Calculated properties

decomposition of *(CH₃)₂NNH₂ to *N(CH₃)₂ and *NH₂ on C₂H₅-modified Ru(0001) (C₂H₅ coverage 4.9 nm⁻²), slab cell with a surface area of 1.02 nm² | harmonic transition-state theory on optB88-vdW//rev-vdW-DF2 (remark: the same calculation in rev-vdW-DF2 missed its lab check on clean surfaces' barriers; the layer has a lower arrangement that the search missed; the barrier may be too high, as the path starts above the reactants' lowest state; the search may have missed a lower arrangement of the layer; any barrier to entering the layer is left out; may be too fast, as any rise to the separated fragments isn't counted) | log10 of the reaction probability per collision from the gas (300 °C, if the layer doesn't block it): -1.9